{"compound": "CsCd4As3", "space_group": "#123", "method": "HSE06", "formation energy [eV per atom]": -0.3}
{"compound": "MgHgSeS", "space_group": "#156", "system": "temperature: 300, mass of: Hg, mass: 112.4", "method": "Boltzmann equation in r2SCAN+rVV10, with Hg's mass set to 112.4", "mean width of the phonons, as a share of their frequency, at 300 K by the Boltzmann equation in r2SCAN, with one element's mass changed [%]": 8.15}
{"compound": "ordered Mg0.5Cd0.5S", "space_group": "#31", "method": "Boltzmann equation in r2SCAN+rVV10", "share of the lattice thermal conductivity that is tunnelling between modes at 300 K by the Boltzmann equation in r2SCAN [%]": 1.00, "ratio of the best direction's lattice thermal conductivity to the worst's at 300 K by the Boltzmann equation in r2SCAN": 1.52, "lattice thermal conductivity in its worst direction at 300 K by the Boltzmann equation in r2SCAN [W/(m K)]": 6.41, "mean width of the phonons, as a share of their frequency, at 300 K by the Boltzmann equation in r2SCAN [%]": 1.10, "mean lattice thermal conductivity in r2SCAN with dispersion forces at 300 K [W/(m K)]": 7.9}
{"compound": "Tb4GaS3", "space_group": "Pm-3m", "method": "r²SCAN", "volume [Å³ per atom]": 22}
{"compound": "Zr4SiC2", "space_group": "#194", "system": "(0001) surface plane", "method": "r²SCAN", "work function [eV]": 4.5}
{"compound": "L12 Ni3Ge", "space_group": "#221", "method": "r2SCAN+rVV10", "net magnetic moment [μB per atom]": 0.0}
{"compound": "Ag4SnSe5", "space_group": "#87", "method": "optB86b-vdW", "theoretical band gap [eV]": 0.0}
{"compound": "Sr2P2S6", "space_group": "#14", "method": "r2SCANh", "net magnetic moment [μB per atom]": 0.0}
{"compound": "Sc4CSb2", "space_group": "#139", "method": "r²SCAN", "remark": "the magnetic order is undecided", "largest atomic moment [μB]": 0.18, "magnetisation [T]": 0.10, "size of the spin polarisation at Fermi level [%]": 30, "lead of parallel spins over the best other order [meV per magnetic atom]": 3}
{"compound": "Rb2MgTe2", "space_group": "Ibam", "method": "r²SCAN", "lattice thermal conductivity along a at 300 K by the Boltzmann equation in r2SCAN [W/(m K)]": 0.58, "lattice thermal conductivity along b at 300 K by the Boltzmann equation in r2SCAN [W/(m K)]": 0.49, "lattice thermal conductivity along c at 300 K by the Boltzmann equation in r2SCAN [W/(m K)]": 1.03, "free path beyond which half of the heat is carried at 300 K by the Boltzmann equation in r2SCAN [nm]": 11.7, "mean lattice thermal conductivity with one isotope of each element at 300 K by the Boltzmann equation in r2SCAN [W/(m K)]": 0.71, "share of the heat-carrying phonons' scattering that is by four-phonon collisions at 300 K by the Boltzmann equation in r2SCAN [%]": 15.0}
{"compound": "ZrSi2O6", "space_group": "#15", "method": "r²SCAN", "electronic permittivity": 2.99, "lowest optical vibration at Γ [cm⁻¹]": 97, "highest vibration at Γ, with the longitudinal shift [cm⁻¹]": 1185, "mean frequency of the polar vibrations [cm⁻¹]": 326}
{"compound": "Ca3Ni4Si4", "space_group": "#71", "system": "gap: HSE06", "method": "PBEsol, with independent particles", "thickness for an optical density of 3 at 193 nm [nm]": 64, "film's refractive index n at 193 nm": 1.64, "film's extinction coefficient k at 193 nm": 1.68}
{"compound": "BaCdPF", "space_group": "#129", "method": "a thermal average over PBEsol's bands (fitted to HSE06's)", "electrons' conductivity mass on HSE06's bands [mₑ]": 0.303}
{"compound": "Ti5In2Sn", "space_group": "#139", "method": "r²SCAN", "width of the hyperbolic range of photon energy [eV]": 0.00, "chroma C*": 4, "lightness L*": 77, "redness a*": 1, "yellowness b*": 4, "least plasma energy over polarisations [eV]": 1.47}
{"compound": "La9In3C2", "space_group": "#164", "method": "r²SCAN", "shear modulus [GPa]": 31, "Young's modulus [GPa]": 76}
{"compound": "CrBr3", "space_group": "P63/mcm", "method": "r2SCAN+U+rVV10", "remark": "without scattering by spins", "lattice thermal conductivity along a at 300 K by the Boltzmann equation in r2SCAN+U [W/(m K)]": 0.78, "lattice thermal conductivity along b at 300 K by the Boltzmann equation in r2SCAN+U [W/(m K)]": 0.78, "lattice thermal conductivity along c at 300 K by the Boltzmann equation in r2SCAN+U [W/(m K)]": 15.89, "mean lattice thermal conductivity with one isotope of each element at 300 K by the Boltzmann equation in r2SCAN+U [W/(m K)]": 5.94, "lattice thermal conductivity in its best direction at 300 K by the Boltzmann equation in r2SCAN+U [W/(m K)]": 15.89}